DFT results

compound & space group & system & method & remark & isotropic hyperfine coupling constant a$_{iso}$ for ¹¹⁵In [MHz] & ¹¹⁵In anisotropic HF coupling A$_{aniso}$ (A∥ = A$_{iso}$ + 2A_aniso) [MHz] \\
\hline
bixbyite In$_{2}$O$_{3}$ & Ia$\bar{3}$, no. 206 & cobalt at the indium position, charge +1, spin 1/2, on the In site with 6 O at a mean 2.18 Å, about S6 symmetry, nucleus: In with 6 O at 2.11 to 2.22 Å, 3.82 Å from the atom with the most spin, mean of 6 alike & r2SCAN on HSE06 geometries & the isotropic part lacks core polarization & 17.0 & 1.04 \\
monoclinic indium gallium zinc oxide (InGaZnO$_{4}$) & P2/m, no. 10 & zinc vacancy, Ga and Zn ordered in rows, charge +1, spin 1/2, about C1 symmetry, nucleus: In with 6 O at 2.15 to 2.25 Å, 3.97 Å from the atom with the most spin & DD-PBE0 on HSE06 geometries & the state is in doubt; the isotropic part lacks core polarization & -4.38 & 0.27 \\